DFT results

phonons at Γ and the response to a field (r2SCAN+rVV10) run on ordered Mg0.25Cd0.25Zn0.5Te (#82), temperature: 300, bands: hse06, carriers: electrons, doping: 19 finished: εs (AMSET input) = 9.5, effective POP energy = 25 meV
r2SCAN+D4 run on Nb2PtTe6 (C2/m), (20-1) surface finished: surface energy = 0.16 J m⁻²